Calculated properties

[TASK on r2SCAN geometries] ZnO:Se (P6₃mc) with [Se] = 5.9×10²⁰ cm⁻³ (1.39% of O sites), neutral dopants on a regular lattice, r2SCAN cell of the dopant-free crystal, SOC off (remark: not checked against measurements): ratio of free-carrier concentration in the host bands to dopant concentration = 0.00
[HSE06 on r2SCAN geometries] selenium-doped R3m InGaZnO4 with a dopant concentration of 1.4×10²¹ cm⁻³ (2.78% of the oxygen sites), crystal with Ga and Zn in separate layers, periodic array of neutral dopants, site beside 1 Ga and 3 Zn, at the undoped r2SCAN lattice, site symmetry m, no spin-orbit coupling (remark: not checked against measurements; another form is close in energy, and other methods may prefer it): ratio of free-carrier concentration in the host bands to dopant concentration = 0.00, theoretical gap between occupied and unoccupied bands of the doped supercell at the sampled k-points = 2.252 eV
[LAK on r2SCAN geometries] β-Ga2O3 (C2/m) with Al on 2.5% of the Ga sites (9.5×10²⁰ cm⁻³), periodic array of neutral dopants, site beside 6 O, at the undoped r2SCAN lattice, site symmetry m, no spin-orbit coupling (remark: not checked against measurements; another form is close in energy, and other methods may prefer it): ratio of free-carrier concentration in the host bands to dopant concentration = 0.00
[TASK on r2SCAN geometries] antimony-doped R3m InGaZnO4 with a dopant concentration of 3.1×10²¹ cm⁻³ (25% of the gallium sites), layered Ga/Zn ordering, periodically repeated neutral impurities, r2SCAN lattice of the pure host crystal, spin-orbit coupling not included (remark: not checked against measurements; one dopant per cell can't show mixed charge states): ratio of free-carrier concentration in the host bands to dopant concentration = 0.00
[r2SCAN meta-GGA] rhombohedral (R3m) InGaZnO4 in which 6.25% of the In is replaced by Sb ([Sb] = 7.7×10²⁰ cm⁻³), layered Ga/Zn ordering, periodically repeated neutral impurities, r2SCAN lattice of the pure host crystal, spin-orbit coupling not included (remark: not checked against measurements; one dopant per cell can't show mixed charge states): ratio of free-carrier concentration in the host bands to dopant concentration = 0.00
[HSE06 on r2SCAN geometries] SiGe (F-43m) at 6.25% C occupancy of the Ge site (1.5×10²¹ C atoms per cm³), chemically ordered alloy, periodic neutral impurities, r2SCAN lattice of the undoped host, spin-orbit coupling neglected (remark: not checked against measurements): ratio of free-carrier concentration in the host bands to dopant concentration = 0.00, theoretical band gap Eg of the undoped host = 1.091 eV
[r2SCAN meta-GGA] β-Ga2O3 (space group C2/m) doped with 3.2×10²¹ cm⁻³ La (8.33% substitution on the Ga sublattice), charge-neutral periodic doping, site bonded to 6 oxygen atoms, cell fixed to the undoped r2SCAN lattice, no spin-orbit interaction (remark: not checked against measurements): ratio of free-carrier concentration in the host bands to dopant concentration = 0.00
[r2SCAN meta-GGA] aluminum-doped R3m InGaZnO4 with a dopant concentration of 3.1×10²¹ cm⁻³ (25% of the gallium sites), layered Ga/Zn ordering, periodically repeated neutral impurities, r2SCAN lattice of the pure host crystal, spin-orbit coupling not included (remark: not checked against measurements): ratio of free-carrier concentration in the host bands to dopant concentration = 0.00
[r2SCAN meta-GGA] Sn-substituted ZnO (P63mc, Zn-site dopant fraction 2.78%, dopant concentration 1.2×10²¹ cm⁻³), neutral dopants on a regular lattice, r2SCAN cell of the dopant-free crystal, SOC off (remark: not checked against measurements; one dopant per cell can't show mixed charge states): ratio of free-carrier concentration in the host bands to dopant concentration = 0.00
[HSE06 on r2SCAN geometries] aluminum-doped R3m InGaZnO4 with a dopant concentration of 1.4×10²¹ cm⁻³ (11.1% of the indium sites), layered Ga/Zn ordering, periodically repeated neutral impurities, r2SCAN lattice of the pure host crystal, spin-orbit coupling not included (remark: not checked against measurements): ratio of free-carrier concentration in the host bands to dopant concentration = 0.00, theoretical band gap Eg of the undoped host = 2.995 eV, theoretical gap between occupied and unoccupied bands of the doped supercell at the sampled k-points = 2.989 eV
[TASK on r2SCAN geometries] Mg-substituted ZnO (P63mc, Zn-site dopant fraction 6.25%, dopant concentration 2.6×10²¹ cm⁻³), neutral dopants on a regular lattice, r2SCAN cell of the dopant-free crystal, SOC off (remark: not checked against measurements): ratio of free-carrier concentration in the host bands to dopant concentration = 0.00
[r2SCAN meta-GGA] SiGe (F-43m) with Sn replacing 3.12% of the Si atoms (7.3×10²⁰ cm⁻³), chemically ordered alloy, periodic neutral impurities, r2SCAN lattice of the undoped host, spin-orbit coupling neglected (remark: not checked against measurements): ratio of free-carrier concentration in the host bands to dopant concentration = 0.00
[TASK on r2SCAN geometries] Te-substituted 4H-SiC (P63mc, dopant concentration 3.8×10²⁰ cm⁻³, 0.781% of Si positions), neutral dopant in a periodic supercell, hexagonal site with 4 C neighbors, undoped r2SCAN lattice parameters, 3m site symmetry, without SOC (remark: not checked against measurements; another form is close in energy, and other methods may prefer it; one dopant per cell can't show mixed charge states): ratio of free-carrier concentration in the host bands to dopant concentration = 0.00
[LAK on r2SCAN geometries] 1.0×10²¹ cm⁻³ In-doped SiC (polytype 4H, P63mc, C-site dopant fraction 2.08%), neutral dopant in a periodic supercell, hexagonal site with 4 Si neighbors, undoped r2SCAN lattice parameters, 3m site symmetry, without SOC (remark: not checked against measurements; another form is close in energy, and other methods may prefer it; one dopant per cell can't show mixed charge states): ratio of free-carrier concentration in the host bands to dopant concentration = 0.00
[TASK on r2SCAN geometries] 3C-SiC:In (F-43m, [In] = 1.8×10²¹ cm⁻³, 3.7% of C sites), neutral dopants on a regular lattice, r2SCAN cell of the dopant-free crystal, SOC off (remark: not checked against measurements; one dopant per cell can't show mixed charge states): ratio of free-carrier concentration in the host bands to dopant concentration = 0.00
[r2SCAN meta-GGA] 1.0×10²¹ cm⁻³ Te-doped SiC (polytype 4H, P63mc, Si-site dopant fraction 2.08%), neutral dopant in a periodic supercell, hexagonal site with 4 C neighbors, undoped r2SCAN lattice parameters, 3m site symmetry, without SOC (remark: not checked against measurements; another form is close in energy, and other methods may prefer it; one dopant per cell can't show mixed charge states): ratio of free-carrier concentration in the host bands to dopant concentration = 0.00